Calculated properties

- AlMo$_{2}$Nb$_{2}$C$_{3}$ (P6$_{3}$/mmc, No. 194), substitutional phosphorus impurity at the carbon site (PC) (next to 3 Mo and 3 Nb), 4.17% P-doped: r²SCAN unit-cell parameter a 3.137 angstrom, c-axis length 23.71 angstrom, average bond length at the dopant site (6 nearest neighbors) 2.365 angstrom, volumetric strain based on volume per atom 1.214 %